Computed values

- GaRhTi₆ in P4/mmm, #123: r2SCAN volume 16.1 Å3/atom
- AgAl₂CuTe₄ in I4̄, #82: HSE06 with spin-orbit coupling calculated band gap Eg 1.91 eV